the aqueous oxidation of the Ge-H bond of GeF3-H by HO2⁻, 3 further explicit waters, etchant at 1 mol/L, an alternative to the lowest path found, multistep oxidation by ωB97M-V/SMD//B3LYP-D4 (remark: this method missed its lab check; rough, as a constrained structure stands in for a saddle; ωB97M-V's barriers for Ge and SiGe are far above those from measured etch rates) => activation free energy at 25 °C (largest rise from the reactants or any earlier minimum) 121.7 kJ mol⁻¹